When one impact of a neutral 15 eV He atom on uncovered W(100) substrate (incident along the normal, on a line that passes 1.86 Å from W at the top and 1.99 Å from W at the top, slab at 0 K, depths below the host's highest atom, negative above it) is calculated with r²SCAN molecular dynamics (remark: one trajectory, not a mean), the E$_k$(slab) after 58.9 fs is 1.28 eV and the E$_k$(slab) after 101.2 fs is 1.21 eV. When a surface Si atom (bonded to Si and 4 Ti, and to Si of the adsorbate; 0.2 Å above the adsorbate-free surface's top heavy atom) beside intact adsorbed SiH2(NEt2)2 on bare C54-TiSi2(001) (coverage 0.64 per nm²) is calculated with r²SCAN on r²SCAN+rVV10 geometries (remark: the thin slab distorts; the surface is metastable, as it has a lower form; partly dissociated, with a bond stretched by over 18%), the Bader effective charge of silicon in the ground state is -0.47 e and the Bader charge of Si with the core hole (hole charge included) is -1.21 e. We ran RPBE on Co$_\text{Ag}$–V$_\text{Ag}$ in Ag (in the lowest form on its migration path) (remark: a rival form or path lies close; the same calculation in PBEsol missed its lab check) and found that its diagonal component of the isotropic elastic dipole tensor, P$_{11}$ = P$_{22}$ = P$_{33}$ (positive for lattice expansion) is -4.9 eV. We ran transition-state theory on rev-vdW-DF2//r²SCAN+rVV10 on MoCl5 adsorbed on a full inhibitor layer of butylamine (bound by BuNH2 → C4H10N* + ½ H2; 5.9 per nm²), less one molecule per cell, on bare Mo(110) (1.54 nm² cell, gas at 10 Pa) (remark: not checked against measurements; it binds more strongly between the inhibitors; the adsorbed precursor is ionized, so this holds only at about one per cell; with estimated vibrations) and found that its log10 of the equilibrium fractional coverage of the molecular (non-dissociated) precursor state at 400 °C, ignoring its reactions is -2.0. When a Ga atom (bonded to 4 O; 2.69 Å from the defect) at interstitial H (charge +1; as a hydroxyl; nearest metals Zn at 2.3 Å, Zn at 2.4 Å, Zn at 2.5 Å, In at 2.5 Å and In at 2.7 Å) in InGaZnO$_4$ in the amorphous phase is calculated with HSE06 on r²SCAN geometries (remark: such values missed their lab check; a learned potential made the glass), the ⁷¹Ga NMR quadrupolar coupling parameter C_Q is 17.4 MHz. When a F$_\text{C}$ center in cubic diamond (C) (charge -2, spin 1/2, about Cs symmetry, nucleus: C with 3 C at 1.45 to 1.46 Å, 2.95 Å from the atom with the most spin, mean of 2 alike) is calculated with HSE06, the principal ¹³C hyperfine coupling constant of smallest magnitude is 14.6 MHz, the middle principal component of the carbon-13 HFC tensor (ordered by magnitude) is 14.9 MHz, the ¹³C hyperfine principal value A$_{zz}$ (largest in magnitude) is 47.2 MHz and the core-polarization contribution to the ¹³C isotropic hyperfine coupling constant is -12.2 MHz. We ran r²SCAN+rVV10 on the reaction Mg(C5H5)2(g) → MgC5H5* + C5H5* (dissociative adsorption; MgC5H5 goes to the P atom and C5H5 to the Ga atom) at two bonded surface atoms (bare Ga and bare P) on clean (110) surface of GaP (1.25 nm² cell) (remark: the saddle covers only part of the step) and found that its change in activation energy on including ZPE, with the adsorbed state as the initial state is -0.03 eV and its zero-point vibrational contribution to the energy of the activated complex, relative to the separated reactants is -0.03 eV. We ran harmonic transition-state theory on optB88-vdW//rev-vdW-DF2 on the surface reaction CH$_2$N_ads → CH$_2$_ads + N_ads on single-crystal Ir(111) (remark: the same calculation in rev-vdW-DF2 missed its lab check on barriers) and found that its log10 of the forward rate constant in s⁻¹ at 200 °C is -2.4, its log10 of the forward rate constant in s⁻¹ at 300 °C is 0.4, its log10 of the forward rate constant in s⁻¹ at 400 °C is 2.3 and its log10(k$_{rev}$/s⁻¹) at 300 °C, per site at unit coverages is 0.7. When the gas-phase dissociative ionization e⁻ + Nb(NtBu)(OH)2 → Nb(OH)2⁺ + NtBu + 2 e⁻ is calculated with r²SCAN-D4//ωB97X-D3(BJ) (remark: not checked against measurements), the minimum energy thermochemically required for the reaction at 0 K is 12.41 eV. When an ordered monolayer of the silanetriol C18H40O3Si (O-H* + R-Si(OH)3 → O-Si(OH)2R* + H2O, R = octadecyl) on 4H-SiC(0001), with one OH on each top Si atom (3.49 molecules per nm², 2 per cell) is calculated with optB88-vdW on rev-vdW-DF2 geometries (remark: not checked against measurements; on the hexagonally stacked one of this polytype's two terraces; the silanes aren't cross-linked; a proton has passed between the heads, so the equation gives their average form), the grafting energy per molecule from the vapour onto the ungrafted surface (favourable when negative) is -2.58 eV. When the reaction [C5H7O2]* + Hf(OtBu)4 → OtBu* + [C5H7O2]Hf(OtBu)3* (Hf(OtBu)4 = tetrakis(tert-butoxo)hafnium) at a full inhibitor layer of acetylacetone (enol) (bound by Hacac + OH* → C5H7O2* + H2O; 3.3 per nm²) on amorphous HfO2 with 6.7 OH per nm² (1.19 nm² cell) is calculated with HSE06-D3(BJ)//r²SCAN+rVV10 (remark: not checked against measurements; a higher saddle may lie on the way; an unconfirmed saddle; one patch of a glass that a learned potential made), the apparent barrier (transition state vs. separated reactants) is 2.59 eV. We ran ωB97X-D3(BJ) on gaseous Mg(OH)(OEt)⁺ (doublet, cation of: ethoxo(hydroxo)magnesium) and found that its Mg Hirshfeld charge is 0.97 e, its Hirshfeld charge on the hydroxyl group is -0.34 e, its Hirshfeld fragment charge of the ethoxido ligand is 0.37 e, its spin population (Hirshfeld) of the magnesium atom is 0.02, its Hirshfeld spin population of the OH ligand is 0.00 and its Hirshfeld spin population ρ$_s$(OEt) is 0.98. When an adsorbed cobalt cluster of 2 atoms on clean GaAs(110) (lowest form found, including any reaction with the surface) is calculated with PBEsol (remark: the same calculation in r2SCAN+rVV10 missed its lab check; an atom lies within the surface; it reacts with the surface, and a lower structure may well be missing), the per-atom dissociation energy of the supported cluster into isolated adatoms is 0.42 eV, the energy per atom relative to the bulk metal is 1.34 eV and the cluster binding energy per atom with respect to atoms in vacuum (> 0 if bound) is 4.48 eV. We ran binary-encounter-Bethe (BEB) theory on Hartree-Fock orbitals with an ωB97M-V threshold on gaseous InCl3(OMe2) (name: trichloro(dimethyl ether)indium) (remark: not checked against measurements) and found that its total electron-impact ionization cross section Q$_{ion}$(100 eV) is 19.0 Å², its total electron-impact ionization cross section Q$_{ion}$(200 eV) is 15.3 Å², its total electron-impact ionization cross section Q$_{ion}$(500 eV) is 9.18 Å² and its total electron-impact ionization cross section Q$_{ion}$(1000 eV) is 5.61 Å². When a Si atom (bonded to 3 O at 1.68 to 1.73 Å and 1 Hf at 3.00 Å; 1.4 Å from the defect's centre; 0.6 Å into the amorphous SiO2 from the interface) at an O vacancy (charge 0; 0.2 Å into the monoclinic HfO2 from the interface) in a stack of monoclinic HfO2(001) on amorphous SiO2 is calculated with HSE06 ΔSCF (remark: atoms' shifts narrowly missed their lab check; one small model of the interface; the frozen core made Si's shifts 12% too large in test molecules), the ΔE$_B$(Si 2p) referenced to the average line position inside the a-SiO$_2$ layer without the defect is -1.85 eV. When Re_Mo point defect in suspended monolayer 2H-MoS$_2$ is calculated with HSE06 (remark: depends on the cell's size; such values missed their lab check), the trap level E$_t$ − E$_v$ (0/+) is 1.55 eV, the trap depth E$_c$ − E$_t$ (0/+) is 0.67 eV and the vacuum-referenced (+1/0) charge transition level is -4.82 eV. We ran B2GP-PLYP-D3(BJ)//ωB97X-D3(BJ) on the gas-phase dissociative ionization e⁻ + ZrCl4(NCMe) → ZrCl4 + MeCN⁺ + 2 e⁻ (NCMe: acetonitrile) (remark: not checked against measurements) and found that its minimum energy thermochemically required for the reaction at 0 K is 12.84 eV. When a single Co atom on freestanding graphene with a double vacancy (at the transition state for passing through) is calculated with r²SCAN+rVV10, the atom–sheet distance, measured from the sheet's mid-plane is 0.51 Å, the Bader charge of Co is 0.87 e, the nearest-neighbor Co–C distance is 1.92 Å and the sheet deformation energy is 2.47 eV. When ordered Sn-for-Si substitution (1 per 8 Si sites) in Si (space group Fd$\bar{3}$m) (neutral Si7Sn cell of symmetry P-43m, in tension along [111], other stresses relaxed) is calculated with r2SCAN, the length of the most stretched Si–Si bond at 12.5% tensile strain is 2.641 Å, the length of the most stretched Si–Si bond at 15% tensile strain is 2.716 Å, the length of the most stretched Si–Si bond at 17.5% tensile strain is 2.801 Å, the length of the most stretched Si–Si bond at 20% tensile strain is 2.895 Å and the length of the most stretched Si–Si bond at 22.5% tensile strain is 2.995 Å. We ran r2SCAN on a Zn atom (bonded to 4 O; 2.94 Å from the defect) at an O vacancy holding one H (charge -1; as H on metal; the missing O was bonded to 4 Zn; nearest metals Zn at 1.5 Å, Zn at 1.7 Å, In at 2.1 Å, Zn at 2.7 Å and Zn at 3.3 Å) in amorphous In-Ga-Zn-O (In:Ga:Zn = 1:1:4) (remark: not checked against measurements; a learned potential made the glass; it may ionize in a larger cell; metals trap two of the electrons, and in HSE06 such forms are almost never as stable as charge +1; without the cell's charged background, about 0.2 eV higher per unit of positive charge; with the core hole its sign may differ) and found that its Zn 1s binding energy shift in the initial-state approximation, relative to the Zn mean in the pristine film is -0.09 eV and its initial-state ΔBE(Zn 1s) vs. the same atom without the defect is 0.12 eV. When HfI4 adsorbed on a full inhibitor layer of 3-hexyne (bound by hexyne → C6H9* + ½ H2; 2.7 per nm²) on bare (111) face of copper (1.48 nm² cell) is calculated with optB88-vdW//r²SCAN+rVV10 (remark: not checked against measurements; the inhibitors move aside, over an unknown barrier), the adsorption energy of the intact molecule, negative when bound is -1.30 eV. We ran PBEsol + Landauer transport on the D023 Al3Zr(114) / 7.7 F atoms per nm² / D023 Al3Zr(114) junction (listed from the bottom up, close-packed rows parallel, the two leads aligned) (remark: the same calculation in r2SCAN missed its lab check on sharp joins of pure metals; an idealized interface) and found that its specific resistance is 2.84 fΩ m², its R̄ is 52.3 % and its Landauer G/A is 0.1845 ×10¹⁵ S/m². We ran r²SCAN+rVV10 on the reaction Ru(acac)2(CO)2 → Ru(acac)(CO)2* + acac* (Ru(acac)2(CO)2 = bis(acetylacetonato)dicarbonylruthenium) at a full inhibitor layer of (dimethylamino)trimethylsilane (bound by SiMe3(NMe2) → SiC5H14N* + ½ H2; 1.9 per nm²) on bare Ru(0001) (1.57 nm² cell) (remark: not checked against measurements; from a constrained structure, not a true saddle; the inhibitors move aside, over an unknown barrier) and found that its apparent barrier (transition state vs. separated reactants) is -0.38 eV, its reaction barrier from the adsorbed state is 1.13 eV and its shift of the transition-state energy by the inhibitor, inhibited less uninhibited surface, each at its best site is 3.11 eV. We ran PBEsol on perovskite SrTiO3 with 1 Y for Ti and 1 interstitial H in 8 formula units (lowest arrangement found, stress-free, space group P1, pseudocubic axes a ≤ b ≤ c) (remark: the same calculation in PBEsol on the r2SCAN+rVV10 structure missed its lab check) and found that its optical dielectric constant ε$_{opt}$ (E ∥ a) is 5.52, its b-axis optical permittivity is 5.30 and its optical permittivity ε$_∞$ along c is 5.20. We ran transition-state theory on HSE06-D3(BJ)//r²SCAN+rVV10 on the reaction Si2H6 → SiH2(SiH3)* + H* (opening one of the surface's Si-O bonds) on dried non-crystalline SiO$_2$ featuring exposed, strained Si sites and free OH groups at an areal density of 1.4 nm⁻² (1.45 nm² cell, gas at 10 Pa) (remark: r2SCAN+rVV10 missed its lab check on sticking probabilities; a lower, reacted state exists; one patch of a glass that a learned potential made; the product can fall back, so it assumes a further step that takes 1 s; the slab has a lower form) and found that its log10 of the net rate per site in s⁻¹ at 150 °C, ignoring competing reactions is 1.1, its log10 of the net rate per site in s⁻¹ at 250 °C, ignoring competing reactions is 0.8, its log10 of the net rate per site in s⁻¹ at 350 °C, ignoring competing reactions is 0.5 and its log10 of the net rate per site in s⁻¹ at 450 °C, ignoring competing reactions is -0.7. When the reaction AsFBr2(g) + e⁻ → AsBr2⁺(g) + F(g) + 2e⁻ is calculated with PBE0-D3(BJ)//ωB97X-D3(BJ) (remark: not checked against measurements), the minimum energy thermochemically required for the reaction at 0 K is 12.70 eV. When Ti(C$_2$H$_5$)F$_3$* ⟶ Ti(C$_2$H$_4$)F$_3$* + H* at the Al-terminated (110) facet of γ-phase TiAl is calculated with harmonic transition-state theory on rev-vdW-DF2 (remark: this method missed its lab check on barriers; the barrier may be too low, as DFT didn't follow the whole path), the log10 of the forward rate constant in s⁻¹ at 200 °C is 6.3, the log10 of the forward rate constant in s⁻¹ at 300 °C is 7.5, the log10 of the forward rate constant in s⁻¹ at 400 °C is 8.4 and the log10(k$_{rev}$/s⁻¹) at 300 °C, per site at unit coverages is 8.3. We ran LDA on PBEsol geometries on randomly placed N atoms on C sites in TiC (space group Fm-3m) (2.9 per 100 lattice sites, or 6% of the C sites) and found that its Fermi-level DOS per atom is 0.17 states/(eV atom). When the reaction MoO2Cl2 → MoO2Cl* + Cl* at a full inhibitor layer of aniline (bound by aniline → C6H6N* + ½ H2; 4.5 per nm²), less one molecule per cell, on bare TiN(100) slab (1.78 nm² cell, gas at 10 Pa) is calculated with transition-state theory on rev-vdW-DF2//r²SCAN+rVV10 (remark: not checked against measurements; with estimated vibrations), the Arrhenius activation energy at 400 °C, relative to the adsorbed state is 0.78 eV, the log k (base 10, k in s⁻¹) for the surface reaction from the adsorbed state at 400 °C is 7.4, the log10 of the reverse rate constant in s⁻¹ at 400 °C is 12.2 and the log10(forward TOF / s⁻¹) at 400 °C, without the back reaction is 4.2. We ran ωB97X-D3(BJ) on gaseous C2F5CH2OH⁺ (doublet, cation of: 2,2,3,3,3-pentafluoro-1-propanol) and found that its zero point energy (ZPE) is 1.872 eV. We ran ωB97M-V/SMD//B3LYP-D4 on the aqueous cleavage of the Si-Si bond of SiH3-SiH3 (a cluster model of silicon) by HO2⁻ (keeping its O-O bond) (3 further explicit waters, etchant at 1 mol/L, associative path) (remark: this method missed its lab check) and found that its electronic energy change on forming the reactant complex from the isolated reactants is -23.9 kJ/mol, its electronic energy of transition state 1 (silicon–oxygen bond formation) referenced to the infinitely separated reactants is -26.1 kJ/mol, its E$_{el}$(INT1, adduct) − E$_{el}$(separated reactants) is -32.8 kJ/mol, its electronic energy of the second intermediate (bond cleaved, new group on the central atom) relative to the separated reactants is 4.4 kJ/mol, its ΔE(TS3) vs. separated reactants (2 H transfers) is 23.4 kJ/mol and its electronic energy ΔE of the product complex referenced to the free reactants is -124.1 kJ/mol. When Hf(NEtMe)4 adsorbed on amorphous Al2O3 with 7.2 OH per nm² (coverage 0.45 per nm², intact) is calculated with rev-vdW-DF2//r²SCAN+rVV10 (remark: not checked against measurements; one small patch, and a learned potential made the glass; the surface is metastable, as it has a lower form; at best metastable, as a reacted form is lower in r2SCAN+rVV10), the energy of adsorption, negative when adsorption is favorable is -1.59 eV.